Simulation summary

Formula & Case & Functional & Remark & Result \\
\hline
Ir(Me-amd)(CO)2 adsorbed on Ir(111) precovered with 11.2 Al per nm² & 1.61 nm² cell, Me-amd: N,N'-dimethylacetamidinate & rev-vdW-DF2 & the surface itself rearranges; an adsorbed state may be short-lived; the search may have missed a lower arrangement of the layer & shortest Ir-Al distance (adsorbate Ir, surface Al) 2.61 Å; shortest N-Al distance (adsorbate N, surface Al) 1.96 Å; longest intra-adsorbate C-N bond length 1.50 Å; longest intra-adsorbate Ir-C bond length 2.35 Å; d(C–C) in the adsorbate 1.52 Å; intra-adsorbate C–O bond length 1.16 Å \\
atomic Ir adsorbed on Al/Ir-terminated IrAl(110) precovered with 4.9 AlCl per nm² & 1.02 nm² cell & rev-vdW-DF2 & the layer rearranges into a higher form than its reference, and a lower one may exist & shortest Ir-Al distance (adsorbate Ir, surface Al) 2.48 Å; shortest bond between an Ir atom of the adsorbate and an Ir atom of the surface 2.82 Å \\